Simulation summary

Crystal  Functional  Remark  Log10 of an upper bound on the high-pressure rate constant in s⁻¹ (200 °C)  Log10 of an upper bound on the high-pressure rate constant in s⁻¹ (300 °C)  Log10 of an upper bound on the high-pressure rate constant in s⁻¹ (400 °C)
gas-phase reaction BBr3(PMe3) → BBr3 + PMe3  a collision-limit estimate on CCSD(T)//PBE0-D3(BJ)  not checked against measurements  2.5  5.3  7.3
gas-phase reaction RuH2(PF3)4 → RuH2(PF3)3 + PF3  a collision-limit estimate on ωB97M(2)//PBE0-D3(BJ)  not checked against measurements  -3.2  0.7  3.4
the gas-phase reaction Te(NiPr2)2 → Te(NiPr2) + NiPr2  a collision-limit estimate on ωB97M-V//PBE0-D3(BJ)  not checked against measurements  2.7  5.8  8.0
gas-phase reaction ZrCl3(NH2) → ZrCl3 + NH2  a collision-limit estimate on ωB97M(2)//PBE0-D3(BJ)  not checked against measurements  -28.8  -20.9  -15.3
gas-phase reaction ScBr3 → ScBr2 + Br  a collision-limit estimate on CCSD(T)//PBE0-D3(BJ)  not checked against measurements; the program warned about an electronic state  -32.9  -24.2  -18.1
the gas-phase reaction W(iPr)Cl5 → WCl5 + iPr  a collision-limit estimate on CCSD(T)//PBE0-D3(BJ)  not checked against measurements; spin-orbit coupling is treated only roughly  10.0  11.7  12.8
gas-phase reaction Sc(OiPr)3 → Sc(OiPr)2 + OiPr  a collision-limit estimate on CCSD(T)//PBE0-D3(BJ)  not checked against measurements  -36.0  -26.4  -19.7
gas-phase reaction SbH2(NEtMe) → SbH2 + NEtMe  a collision-limit estimate on ωB97M(2)//PBE0-D3(BJ)  not checked against measurements  -4.2  -0.2  2.6
gas-phase reaction In(OAc) → In + OAc  a collision-limit estimate on PBE0-D3(BJ)  not checked against measurements; spin-orbit coupling is treated only roughly  -28.4  -20.7  -15.2
gas-phase reaction GaF3(CO) → GaF3 + CO  a collision-limit estimate on ωB97M-V//PBE0-D3(BJ)  not checked against measurements  11.6  12.5  13.1
gas-phase reaction AlH2(iBu) → AlH2 + iBu  a collision-limit estimate on CCSD(T)//PBE0-D3(BJ)  not checked against measurements  -16.8  -10.6  -6.2
the gas-phase reaction SnMe(NMe2)3 → Sn(NMe2)3 + Me  a collision-limit estimate on CCSD(T)//PBE0-D3(BJ)  not checked against measurements  -11.1  -6.0  -2.4
the gas-phase reaction BiH2 → BiH + H  a collision-limit estimate on ωB97M(2)//PBE0-D3(BJ)  not checked against measurements; spin-orbit coupling is treated only roughly  -7.4  -3.4  -0.6
the gas-phase reaction WF5(OEt) → WF5 + OEt  a collision-limit estimate on PBE0-D3(BJ)  not checked against measurements  -20.2  -13.1  -8.2
gas-phase reaction MoCl3(NH2)2 → MoCl2(NH2)2 + Cl  a collision-limit estimate on PBE0-D3(BJ)  not checked against measurements  -13.2  -7.8  -4.0
gas-phase reaction ReCp(CO)2(OH2) → ReCp(CO)(OH2) + CO  a collision-limit estimate on ωB97M-V//PBE0-D3(BJ)  not checked against measurements  -8.8  -4.1  -0.7